Calculated properties

HfO₂ (hafnium oxide) [Pca2₁], Sc_Hf center, 1 in 8 | r²SCAN | net spin magnetisation per cell: 0.992 μB | maximum local spin moment: 0.483 μB
Zr₃TiO₈(010) surface [Cmmm], 10.2 Å film | PBEsol | valence band maximum below the vacuum level: 6.82 eV
Mg₂YAu [F4̄3m] | r²SCAN | a-axis lattice constant: 6.981 Å
Ba₂SrAu₆ [P6/mmm] | PBEsol | formation enthalpy: -0.67 eV/atom
MgZr₄Rh₅ [P4/mmm] | SevenNet-0 (machine-learned potential) (remark: doubtful: it relaxed to a cell whose proportions differ from the given one's by over 8%) | cell volume per atom: 17.9 Å3/atom
Be₂GeSiP₄ [I4̄] | OFR2 | cell volume per atom: 17.0 Å3/atom
Ir₃InAl₂ [P4/mmm], Ga_In center, 1 in 4 | PBEsol | D(E) averaged from about 0.4 eV below to about 0.4 eV above E_F: 0.245 states/eV per atom
V₃Cr₅(110) surface [P4/mmm], 6.1 Å film | PBEsol | D(E) averaged from about 0.2 eV below to about 0.2 eV above E_F: 1.283 states/eV per atom
TiRuSi [Pnma], (100) surface, 12.1 Å film | MS0 | D(E) averaged from about 0.2 eV below to about 0.2 eV above E_F: 0.661 states/eV per atom
MgPt₂Al [I4/mmm], In_Mg center, 1 in 8 | HSE06 | D(E) averaged from about 0.4 eV below to about 0.4 eV above E_F: 0.242 states/eV per atom
stannite Cu₂ZnGeTe₄, vanadium substituting for Ge, 1 in 5 | PBEsol | calculated energy of the lowest unoccupied state relative to the highest occupied state: 0.016 eV
Sc₃IrO₆ [R3̄], neutral V_Ir center (site 1 of 2), 40-atom cell | r²SCAN | maximum local spin moment: 0.603 μB
YVO3 [Pnma], (100) surface, 8.4 Å film | HSE06 | maximum local spin moment: 1.618 μB
TaRuCoAl [F4̄3m], Ni_Co center, 1 in 8 | r²SCAN (remark: doubtful) | substitution energy E_sub: 0.18 eV
YRhNiB2C [I-4m2], neutral C interstitial, 30-atom cell | r²SCAN | maximum host-atom displacement: 0.203 Å
Ni₃Ag₃Sn₂(112̄0) surface [R3̄m], 10.9 Å film | SCAN+rVV10 (remark: doubtful: it includes the strain energy of another functional's geometry) | surface formation energy: 1.27 J/m²
CoBiAsO5 [P-1] | HSE06 | calculated largest energy gap near the Fermi level: 3.934 eV | calculated energy of the lowest unoccupied state relative to the highest occupied state: 3.934 eV | maximum local spin moment: 2.698 μB
TaMo₄S₁₀ [Cm] | HSE06+D3(BJ) | D(E) averaged from about 0.4 eV below to about 0.4 eV above E_F: 0.160 states/eV per atom
Ca₃Ni₄Si₄ [I4̄3m] | HSEsol | D(E) averaged from about 0.4 eV below to about 0.4 eV above E_F: 0.420 states/eV per atom
I [Cmcm], neutral I vacancy (site 2 of 2), 32-atom cell | r2SCAN+D3(BJ) | calculated largest energy gap near the Fermi level: 1.356 eV | calculated energy of the lowest unoccupied state relative to the highest occupied state: 0.000 eV; vs experimental value: undoped I (Cmce): band gap 1.3 eV
Hf₃TaSe₈ [P3̄m1], neutral Hfᵢ center, 36-atom cell | rev-vdW-DF2 | D(E) averaged from about 0.4 eV below to about 0.4 eV above E_F: 0.278 states/eV per atom
Zn₂Cr₃O₈(100) surface [C2/m], 4.7 Å film | MACE-MPA-0 (machine-learned potential) | surface formation energy: 0.61 J/m²
Nb₄VW₃ [Cmmm] | HSE06 | cell volume per atom: 16.3 Å3/atom
Cd₅SSeTe₃(010) surface [Cm], 8.9 Å film | PBEsol | valence band maximum below the vacuum level: 5.50 eV
TiNb₁₀ [C2/m] | HSE06 (remark: doubtful: it includes the strain energy of another functional's geometry) | formation enthalpy: 0.02 eV/atom
In3Al3P5Sb [Cm], neutral Al vacancy (next to 3 P and 1 Sb), 36-atom cell, from the pure elements | r²SCAN | energy of formation: 3.58 eV
Hf₂CuGe(010) surface [P2₁/m], 7.5 Å film | r2SCAN+D3(BJ)-ATM | surface formation energy: 2.27 J/m²
Ti2S3 [R-3], Sn substituting for Ti (site 2 of 3), 1 in 12 | r²SCAN | a-axis lattice constant: 6.098 Å | c lattice constant: 17.18 Å | average of the 6 shortest interatomic distances from the doping site: 2.628 Å | change in average atomic volume: 4.256 %
Sr₄Cu₂O₄BrClI₂ [Amm2] | r²SCAN | D(E) averaged from about 0.4 eV below to about 0.4 eV above E_F: 0.139 states/eV per atom | energy of mixing ΔE_mix (reference states: Sr₂CuO₂ClI and Sr₂CuO₂BrI, both in space group I4mm): 1.235 meV/atom
Y2Ir4NiGa3 [C222], Rh substituting for Ir (site 1 of 3), 1 in 12 | r²SCAN | D(E) averaged from about 0.4 eV below to about 0.4 eV above E_F: 0.617 states/eV per atom
YbPb(110) surface [P4/mmm], 10.0 Å film | PBEsol | surface formation energy: 0.69 J/m²
NbMo₅ [C2/m], Ta_Nb center, 1 in 6 | HSE06 | substitution energy E_sub: -0.16 eV